Calculated properties

r2SCAN run on Ca-Ag-Zn-Al compound Ca₂AgZn₄Al₃ [P4̄m2, no. 115] finished: wavelength at the reflectance minimum = 510 nm, reflectance at the dip minimum = 50 %
r2SCAN run on Pd5AlSi [P4/mmm] finished: wavelength at the reflectance minimum = 740 nm, reflectance at the dip minimum = 56 %
r2SCAN run on lanthanum gold carbide (La₂AuC₂) [C2/c, no. 15] finished: wavelength at the reflectance minimum = 440 nm, reflectance at the dip minimum = 19 %
r2SCAN run on LaAgGa3 [I-4m2] finished: wavelength at the reflectance minimum = 740 nm, reflectance at the dip minimum = 54 %
r2SCAN run on NiAs-type cobalt(II) sulfide finished: wavelength at the reflectance minimum = 670 nm, reflectance at the dip minimum = 44 %
r2SCAN run on Y-Au-Zn compound YAuZn [P6̄2m, no. 189] finished: wavelength at the reflectance minimum = 660 nm, reflectance at the dip minimum = 50 %
r2SCAN run on Ag2ZnBi [P4/mmm] finished: wavelength at the reflectance minimum = 610 nm, reflectance at the dip minimum = 70 %
r2SCAN run on Ru-Ir compound RuIr [Pmma, no. 51] finished: wavelength at the reflectance minimum = 650 nm, reflectance at the dip minimum = 63 %